Simulation summary

With PET-OMat-S (machine-learned potential), we obtain for Ag4TeSe3S2 (Cm, #8) a volume per atom of 25.0 Å³/atom.
With DFT-PBEsol, we obtain for the neutral C interstitial (C(i)) in calcium bismuth nitride Ca9Bi3N2 (P-3m1, #164) (supercell of 28 atoms) (remark: doubtful: the average over energy may be far from the value at the Fermi level itself, and can even change the other way) a DOS within ~0.4 eV of E_F of 0.184 states/eV per atom.
Calculations on a free-standing 2D crystal of WMoSSe3 (P21/m, #11) (2-layer) with rVV10 yield an energy of cleavage of 0.49 J m-2.
With DFT-HSE06, we obtain for the (11-20) surface plane of eta-Ti3N2 (R-3m, #166) (slab thickness = 6.0 Å) a DOS within ~0.2 eV of E_F of 0.537 states/eV per atom.
Calculations on substitutional vanadium in hexagonal close-packed Ru (V doping level: 4.17%) with DFT-HSE06 yield a DOS within ~0.4 eV of E_F of 0.621 states/eV per atom.
With DFT (LDA), we obtain for Cu substituting for Au (site 2 of 2) in Au (C2/m) (1 in 27) (remark: doubtful) a DOS within ~0.4 eV of E_F of 0.249 states/eV per atom.
Calculations on the (001) surface plane of strontium palladium phosphide SrPdP (P213, #198) (slab thickness = 6.4 Å) with BLYP (remark: doubtful: it includes the strain energy of another functional's geometry) yield a surface energy γ of 0.71 J m-2.
Calculations on the (100) surface of TiNi5Cu2 (I4/mmm) (7.2 Å film) with DFT-r2SCAN yield a surface energy γ of 2.36 J m-2.
With MVS, we obtain for Sb replacing Zn (SbZn) (next to 4 S) in Zn3S2Se (P31m, #157) (Sb doping level: 16.7%) (remark: doubtful: the cells may be in different spin or electronic states, so their differences needn't come from the stated change) a cell spin magnetic moment of 0.499 μ_B and a highest spin moment of any atom of 0.190 μ_B.
Calculations on a neutral Si vacancy (site 3 of 3) in CoSi4 (P3121) (30-atom cell) with DFT (LDA) (remark: doubtful: the average over energy may be far from the value at the Fermi level itself, and can even change the other way) yield a DOS within ~0.4 eV of E_F of 0.277 states/eV per atom.
With DFT-PBEsol, we obtain for the Pu-Zn-Pd compound Pu2Zn3Pd (R-3m, #166) (remark: not the ground state) a volume per atom of 17.8 Å³/atom.
With N12, we obtain for Bi replacing Te (BiTe) (site 1 of 4) in indium aluminum telluride InAl3Te4 (P63mc, #186) (1 out of 24) (remark: doubtful: it includes the strain energy of another functional's geometry) an energy of substitution of 1.65 eV.
With DFT-r2SCAN, we obtain for Co replacing Ru (CoRu) in rutile-type RuO2 (Co doping level: 12.5%) a DOS within ~0.4 eV of E_F of 0.578 states/eV per atom.
Calculations on Ta4Mn6NiAu (P-3m1) with MACE-MPA-0 (machine-learned potential) yield a G_H of 60.72 GPa, an E_VRH of 166.9 GPa, a highest Gamma-point phonon wavenumber of the calculated cell of 291.3 cm-1, a mixing enthalpy with respect to P63/mmc Ta2Mn3Au and P63/mmc Ta2Mn3Ni of 13.36 meV atom⁻¹, a polycrystalline Poisson's ratio ν (Hill average) of 0.375 and a polycrystalline longitudinal sound velocity of 4.789 km/s.
With r2SCAN+rVV10, we obtain for the (110) surface plane of barium copper manganese selenide BaCuMnSe3 (Cmcm, #63) (slab thickness = 3.8 Å) an electron affinity (EA) of 4.45 eV.
With DFT-PBEsol, we obtain for neutral Sc on the Al site (ScAl) in scandium indium aluminum nitride Sc2InAlN4 (P4/mmm, #123) (32-atom supercell, referenced to the pure elements) a ΔE_f of -2.10 eV.